DFT results

- NiBe3O (P-4m2): DFT-PBEsol mass per unit volume 4.31 g/cm³, energy above the lowest-energy combination of other phases 57 meV per atom, electronic DOS g(EF) 0.26 per eV per atom
- tetragonal Y4FeAs4O (I4mm, no. 107): r²SCAN+rVV10 mass per unit volume 5.66 g/cm³, energy above the lowest-energy combination of other phases 40 meV per atom, E_coh 5.59 eV per atom, electronic DOS g(EF) 0.17 per eV per atom
- Cu9Ge (P21/m): DFT-r2SCAN mass per unit volume 9.09 g/cm³, energy above the lowest-energy combination of other phases 5 meV per atom, E_coh 3.89 eV per atom, electronic DOS g(EF) 0.26 per eV per atom
- triclinic NbGe3 (P-1, no. 2): DFT-r2SCAN mass per unit volume 7.10 g/cm³, energy above the lowest-energy combination of other phases 97 meV per atom, electronic DOS g(EF) 0.26 per eV per atom